Calculated properties

## GeH4 on amorphous HfO2 with 6.7 OH/nm², molecular adsorption, coverage 0.84 nm⁻²
HSE06-D3//r2SCAN+rVV10 results
remark: not checked against measurements; one small patch, and a learned potential made the glass
adsorption energy, negative when adsorption is favourable: -0.53 eV

## amorphous indium gallium zinc oxide with an atomic ratio of In:Ga:Zn = 5:1:6, O atom (neighbours Ga at 1.85 Å (which has 4 O), Zn at 2.03 Å (4 O), In at 2.13 Å (5 O); 3.26 Å from the defect) at an O vacancy (charge +2; the missing O was bonded to 3 In; nearest metals In at 2.3 Å, In at 2.5 Å, In at 3.0 Å, In at 3.2 Å and In at 3.3 Å), 1 eV smearing, energy calibration from the experimental ZnO peak position
r2SCAN with half a core hole results
remark: such values missed their lab check; a learned potential made the glass; includes a lasting rearrangement of the glass
rising-edge energy at 0.25 Mb in the O K-edge absorption spectrum: 531.60 eV
O K-edge XAS centroid (528–548 eV): 538.38 eV
O K-edge XAS peak position (1st of 3 peaks): 535.0 eV
O K-edge absorption peak energy (2nd of 3 peaks): 537.4 eV
position of the 3rd of 3 oxygen K-edge X-ray absorption peaks: 543.6 eV